DFT results

bare W(110), reaction [S]* + TaCl5 → Cl* + [S]TaCl4* at a full inhibitor layer of butanethiol (bound by BuSH → C4H9* + S* + ½ H2; 2.7 per nm²), 1.48 nm² cell | rev-vdW-DF2//r²SCAN+rVV10 (remark: not checked against measurements; an unconfirmed saddle) | transition-state energy referenced to the reactants at infinite separation: 0.22 eV | activation barrier relative to the adsorbed state: 0.98 eV
zinc-blende SiGe (F-43m), interstitial Zr, an ordered alloy, in the lowest form on its migration path | r2SCAN (remark: a doubtful electronic state; not checked against measurements) | relaxation volume ΔV_rel of the 0 charge state: 17.0 Å3
fluorinated β-phase Ga2O3(010) with 11.6 F per square nanometre, ligand transfer F* + Al(CH3)3 → CH3* + AlF(CH3)2, which hands CH3 to a top Ga atom (originally bonded to 3 F and 2 O), surface unit cell of 1.37 nm² | RPBE//r²SCAN+rVV10 (remark: not checked against measurements; the surface is metastable, as it has a lower form) | E_rxn, isolated reactants to isolated products: -1.49 eV | energy of the adsorbed product state with respect to the separated reactants: -1.48 eV | energy to desorb the gaseous product: 0.00 eV
hydroxylated m-HfO2(-111) with 2.3 terminal and 2.3 bridging OH groups per nm², band of the umbrella of CH3 bonded to C (one mode per cell) at the reacting site after the step OH* + EtSH → SEt* + H2O, 1.3 nm² supercell | PBEsol (remark: not checked against measurements; the product may have lower forms) | IR intensity per cell with the field normal to the surface: 0.0 km/mol
a-InGaZnO4 (6.9 OH/nm²), intact adsorbed SiMe3Cl, adsorbed at an areal density of 0.86/nm² | r²SCAN on r²SCAN+rVV10 geometries (remark: one small patch, and a learned potential made the glass; the surface is metastable, as it has a lower form; partly dissociated, with a bond stretched by over 18%; at best metastable, as a reacted form is lower) | adsorption-induced vacuum level shift ΔE_vac (relative to the surface without adsorbate): 0.47 eV
the gas-phase ligand exchange BBr3 + Si2H6 → BHBr2 + SiH3SiH2Br | transition-state theory with Eckart tunneling on PBE0-D3(BJ)//ωB97X-D3(BJ) (remark: not checked against measurements) | log10 k at 100 °C (high-pressure limit, k in cm³ molecule⁻¹ s⁻¹): -23.5 | log10 k at 200 °C (high-pressure limit, k in cm³ molecule⁻¹ s⁻¹): -21.6 | log10 k at 300 °C (high-pressure limit, k in cm³ molecule⁻¹ s⁻¹): -20.3 | log10 k at 400 °C (high-pressure limit, k in cm³ molecule⁻¹ s⁻¹): -19.4
wurtzite AlN:Ge with 6.25% cation-site substitution and 2.08% of cation sites vacant for charge compensation, 0 GPa, one Al44Ge3N48 quasirandom supercell, lowest of the unconstrained ferroelectric switching paths found, 48 formula units | r²SCAN+rVV10 (remark: not checked against measurements) | polarisation switching barrier: 81.1 meV per formula unit
(0001) face of beta-Si3N4 bearing 6.0 fluorine atoms and 6.0 NH per square nanometer, ligand transfer F* + Sn(acac)2 → acac* + SnF(acac), which hands acac to a top Si atom (originally bonded to 3 N and 1 F), surface unit cell of 1.50 nm² | HSE06-D3(BJ)//r²SCAN+rVV10 (remark: r2SCAN+rVV10 missed its lab check on barriers; a lower path may exist) | E_a from the adsorbed state: 2.10 eV | energy of the TS referenced to the separated reactants: 1.29 eV | reverse barrier height referenced to the adsorbed products: 1.69 eV | overall energy barrier, desorption included (largest energy rise from any state to any later state): 2.10 eV
wurtzite AlN with B on 25% of the cation sites, with the dopants filling whole columns along c, stress-free, Al36B12N48 cell, uniform polarization reversal through the layered hexagonal structure | LDA | P_s along c (ΔP/2): 146.6 μC/cm²
a-In–Ga–Zn–O with cation ratio In:Ga:Zn = 4:2:3, Zn atom (bonded to 5 O at 1.90 to 2.46 Å), quenched structure 5, no defects | r2SCAN (remark: such values missed their lab check; a learned potential made the glass) | electric quadrupole interaction constant C_Q(⁶⁷Zn): -24.9 MHz | electric field gradient asymmetry parameter: 0.73
c-Si, vacancy–Sn complex (VSi–SnSi), charge -2, atom: Sn with 6 Si at 2.81 Å, part of the defect | HSE06 ΔSCF on r²SCAN geometries (remark: such values missed their lab check, which had only other elements; one k-point can split like atoms by about 0.3 eV) | Sn 3d XPS chemical shift vs. Sn on the Si site (q = 0): -0.40 eV
alpha-Al2O3 (R-3c), Si on Al's site next to a vacancy of O, in its lowest form at each charge | DD-r²SCAN (remark: not checked against measurements) | double acceptor level (2−/1−) above E_v: 8.11 eV | pressure coefficient of the (-1/-2) charge transition level with respect to the valence band edge: 32 meV/GPa | pressure coefficient of the energy separation from the (-1/-2) level up to the CBM: 18 meV/GPa
adsorbate-free CoSi2(111) cut to expose an intact Si-Co-Si sandwich layer, surface Co atom (bonded to 7 Si, and to C of the adsorbate; 0.4 Å below the adsorbate-free surface's top heavy atom) beside reacted CF3 (split into CF2 (on Co and Si) and F (on Si)), adsorbed at an areal density of 0.91/nm² | r²SCAN on r²SCAN+rVV10 geometries (remark: other products may be lower) | ground-state QTAIM charge of Co: -0.76 e | Bader charge of Co with the core hole (hole charge included): -0.55 e
lone P ad-atom on Mo(110) | PBEsol (remark: not checked against measurements) | adatom adsorption energy E_ads (gas-phase atom as zero, negative if bound): -6.221 eV
clean Ru(0001), reaction SiH2Cl* → SiH2* + Cl* (further dissociation; following SiH2Cl2 → SiH2Cl* + Cl*; the grafted Si is bonded to three Ru of the surface), surface cell area 1.01 nm² | r²SCAN+rVV10 (remark: not checked against measurements; a ligand had already left the adsorbed group, unlike in the equation; the starting fragment isn't quite the equation's) | energy of the products relative to the reactants: -0.33 eV | ΔE_r to the product at the lowest-energy site found: -0.53 eV
the gas-phase dissociative ionization e⁻ + Co(CO)(NO)(PF3) → Co(NO)(PF3)⁺ + CO + 2 e⁻ | B2GP-PLYP-D3(BJ)//ωB97X-D3(BJ) (remark: not checked against measurements) | 0 K thermochemical limit for the reaction: 8.67 eV
bare TiN(100) slab, reaction MoO2Cl2 → MoO2Cl2* (between the inhibitors) at a full inhibitor layer of pivalic acid (bound by tBuCOOH → C5H9O2* + ½ H2; 3.9 per nm²), less one molecule per cell,, A = 1.78 nm², P = 10 Pa | transition-state theory on rev-vdW-DF2//r²SCAN+rVV10 (remark: not checked against measurements; from a constrained structure, not a true saddle; the adsorbed precursor is ionized, so this holds only at about one per cell; the top may be a constrained point on the way into the layer; with estimated vibrations) | activation energy for reaction out of the adsorbed state from the Arrhenius equation at 400 °C: 0.55 eV | log10 k_fwd (k_fwd in s⁻¹, adsorbed reactant) at 400 °C: 6.8
dissociative electron attachment to gas-phase RuH2F yielding RuHF⁻ + H | B2GP-PLYP-D3(BJ)//ωB97X-D3(BJ) (remark: not checked against measurements; a species has a lower, rearranged form) | 0 K thermochemical limit for the reaction: 0.33 eV
3R-MoS2 (R3m, no. 160), substitutional Ge on the S site (GeS), at the 3a Wyckoff position with 3 Mo nearest neighbours, average distance 2.40 Å | r²SCAN+rVV10 | germanium Bader net charge at a total defect charge of -1: 0.05 e | germanium Bader net charge at a total defect charge of -2: 0.00 e
wurtzite Al0.75Sc0.25N with Ga on 50% of the cation sites, stress-free, one quasi-random Ga24Sc12Al12N48 cell, uniform polarization reversal through the layered hexagonal structure | PBEsol (remark: the same calculation in r2SCAN+rVV10 missed its lab check; real films switch at far lower fields) | forward intrinsic coercive field (maximum-slope estimate from the switching path): 22.1 MV/cm | backward-switching intrinsic E_c, from the steepest gradient of the energy–polarization path: 22.0 MV/cm
a-SiO2 (4.1 OH/nm²), inhibitor layer of hexamethyldisilazane (bound by SiMe3(NHSiMe3) + H* → SiC3H9* + SiC3H11N), A = 1.45 nm², θ = 0.7 molecules nm⁻² | r²SCAN+rVV10 (remark: one patch of a glass that a learned potential made; the slab has a lower form) | vacuum-aligned highest occupied level of the slab: -7.61 eV | vacuum-referenced conduction band minimum (CBM) of the slab: -1.83 eV
precursor complex in the gas-phase ligand metathesis of MoBr4 with Al(CH3)2Cl giving MoBr3Cl and Al(CH3)2Br, spin multiplicity 3 | PBE0-D3(BJ)//ωB97X-D3(BJ) (remark: not checked against measurements) | enthalpy relative to the separated reactants at 298 K: -37.4 kJ/mol
gas-phase reaction Ta(NtBu)(NEtMe)3 → Ta(NtBu)H(NEtMe)2 + MeN=CHMe | r²SCAN-D4//PBE0-D3(BJ) (remark: not checked against measurements) | single-step enthalpy barrier at 298 K: 172.5 kJ/mol
4H-SiC (P6_3mc, no. 186), N–C complex (N_i–C_i), 4H polytype, charge -1, C1 symmetry, local vibrational mode: the 5th highest of 7 | r2SCAN (remark: may lie within the host's longitudinal optical band) | proportion of the vibrational mode's kinetic energy localised on one carbon atom 1.51 Å from the defect's carbon: 0.26 | fractional contribution to the mode kinetic energy from a C neighbour 1.45 Å away from the N of the defect: 0.23 | fractional contribution of the defect's nitrogen atom to the kinetic energy of the mode: 0.14 | fractional contribution of the defect's carbon atom to the kinetic energy of the mode: 0.04
the gas-phase reaction Ru(C2H5)Cp(CO)2 → RuHCp(CO)2 + C2H4 | rev-vdW-DF2//PBE0-D3(BJ) (remark: the same calculation in ωB97M-V missed its lab check on main-group barriers; a bond opens before this saddle, over an unknown barrier) | single-step activation enthalpy at 298 K: 184.0 kJ/mol
free-standing Hf0.5Zr0.5O2 slab (parent phase: tetragonal P42/nmc, orientation: (101), cation layers: 6), indexed on a 3.6 × 3.6 × 5.2 Å cell, Hf and Zr in alternate planes, bare, doped with 1 La for Hf and 1 interstitial H per 45 Å² cell, dopants in the middle layers | r²SCAN+rVV10 (remark: not checked against measurements; the doped film is only metastable) | average effective coordination number of La: 7.8 | average La bond length: 2.439 Å | average net Bader charge per La atom: 2.15 e | distance between the closest pair of La and H atoms: 2.99 Å | average change in bond vectors far from the dopants: 0.13 Å
a 4-atom Mo cluster on bare rutile TiO2(110), lowest form found, unreacted with the surface | HSE06+D3(BJ)//r²SCAN+rVV10 (remark: the same calculation in r2SCAN+rVV10 missed its lab check; the program warned about an electronic state; depends on the slab's thickness) | E_b/n relative to isolated adatoms (positive = attractive): 1.31 eV | average binding energy per atom of the supported cluster, free-atom reference (positive = bound): 3.54 eV | fragmentation energy into adsorbed clusters of 2 and 2 atoms: 1.63 eV
a-In–Ga–Zn–O with cation ratio In:Ga:Zn = 3:2:1, Zn atom (bonded to 5 O; 2.69 Å from the defect) at interstitial H (charge +1; as a hydroxyl; nearest metals In at 2.4 Å, In at 2.6 Å, Ga at 2.6 Å, Ga at 2.6 Å and Zn at 2.7 Å) | HSE06 on r²SCAN geometries (remark: such values missed their lab check; a learned potential made the glass) | electric quadrupole interaction constant C_Q(⁶⁷Zn): 19.7 MHz
the aqueous cleavage of the Si-O bond of Si(NH2)2(OH)-OSiH3 (a cluster model of silicon oxynitride) by acid hydrolysis with H3O⁺, 3 further explicit waters, etchant at 1 mol/L, associative path | PBE0-D3(BJ)/SMD//B3LYP-D4 (remark: this method missed its lab check; probably overstates the barrier, as another protonated group would leave first) | maximum Gibbs energy rise from the reactants or any minimum to a later transition state at 25 °C: 61.9 kJ/mol | log10 of the reaction rate per bond in 1/s from the Eyring equation at 25 °C with 1 M etchant: 1.9
splitting of adsorbed Ta(NH2)Br into adsorbed Ta(NH2) and one bromine adatom on the nitrogen-terminated (10-11) plane of epsilon-phase TaN | r²SCAN+rVV10//rev-vdW-DF2 (remark: the same calculation in rev-vdW-DF2 missed its lab check) | E_a from the adsorbed reactant: 0.62 eV
Cu (Fm-3m, no. 225), substitutional F (FCu) | RPBE (remark: not checked against measurements) | formation energy relative to the most stable F site: 0.00 eV
(111) surface of Al3Zr in the L1_2 structure after adsorption of one Cl atom per simulation cell, A = 116 Å² per surface cell | r²SCAN + Boltzmann transport (remark: this method missed its lab check on pure metals; a wider cell would probably scatter more) | diffuse scattering fraction 1 - p (0 for specular scattering): 0.571 | (ρ_film − ρ_0)·t/2 for a thick film with two identical surfaces: 10.03 μΩ cm nm | effective diffuse-scattering area per defect: 9.2 Å² | rise in ρd above the clean-surface value, normalised to one defect per nm²: 1.62 μΩ cm nm